{"formula": "Ta6WMo5", "sg": "Immm", "xc": "r2SCAN", "mean Bader effective charge Q_B of Ta [e]": 0.58, "mean Bader effective charge Q_B of W [e]": -0.84, "mean Bader effective charge Q_B of Mo [e]": -0.53}
{"formula": "SnNi₂Ce₂", "sg": "Immm, no. 71", "xc": "r2SCAN", "mean Bader effective charge Q_B of Ce [e]": 1.25, "mean Bader effective charge Q_B of Ni [e]": -0.81, "mean Bader effective charge Q_B of Sn [e]": -0.88}
{"formula": "CuMg₇", "sg": "P6̄m2, no. 187", "xc": "r2SCAN", "mean Bader effective charge Q_B of Cu [e]": -2.87}
{"formula": "Zn₇Au₃", "sg": "C2/m, no. 12", "xc": "r2SCAN", "mean Bader effective charge Q_B of Au [e]": -0.83, "mean Bader effective charge Q_B of Zn [e]": 0.35}